PET-OMat-S (machine-learned potential) gives Si3As4 in P63/m a cell volume per atom of 25.5 Å3/atom. GFN1-xTB (tight binding) gives NbMoS$_{4}$ in P-6m2 (under an applied pressure of 1.5 GPa) a cell volume per atom of 16.6 Å3/atom.